RbLiCd2Bi2 (P-3m1), element: Bi
functional: r2SCAN, initial state alone
mean initial-state estimate of the Bi 4f7/2 binding energy: 156.50 eV
range of the initial-state estimates of Bi 4f7/2 over the sites: 0.00 eV